According to r2SCAN ΔSCF on r2SCAN+rVV10 geometries, a surface Rh atom (bonded to 9 Rh, and to N of the adsorbate; 0.1 Å above the adsorbate-free surface's top heavy atom) beside intact adsorbed pyrrole on bare Rh(111) (coverage 1.01 per nm²) (remark: its lab check passed, but had no case like this) has a core-level Rh 3d5/2 binding energy (from the Fermi level, calibrated to one measured line) of 307.12 eV, a core-level Rh 3d5/2 binding-energy shift (relative to the substrate's own line) of -0.10 eV, an initial-state part of the Rh 3d5/2 shift (relative to the substrate's own line) of -0.27 eV and a final-state (screening) part of the Rh 3d5/2 shift (relative to the substrate's own line) of 0.17 eV.